Q: What does HSE06 give for Cs2LiCu2Br6 in C2/m?
A: The calculated band gap is 0.0 eV.

Task: estimate the r2SCAN+rVV10 result for KIn2PuCl6 in R3.
Answer: nearest neighbours (Pu–Cl) 2.71 Å, nearest neighbours (K–Cl) 3.01 Å and nearest neighbours (In–Cl) 3.04 Å

Q: What does r²SCAN give for NbPdGa in I4mm?
A: The unscreened plasma energy of free electrons is 4.56 eV, the least unscreened plasma energy over polarisations is 3.98 eV, the lowest plasmon is 16.39 eV, the interband onset is 0.36 eV, the sunlight absorbed by an opaque piece is 44 % and the daylight through a 10 nm film is 22 %.

Q: What does r2SCAN+rVV10 give for Tl6IBr3F2 in C2/m, no. 12?
A: The electrons per atom (filled shells, Tl 6s) is 1.8, the band centre from the valence band top (filled shells, Tl 6s) is -3.88 eV, the electrons per atom (filled shells, Tl 6p) is 0.8, the band centre from the valence band top (filled shells, Tl 6p) is -3.02 eV, the electrons per atom (filled shells, I 5p) is 5.2 and the band centre from the valence band top (filled shells, I 5p) is -1.28 eV.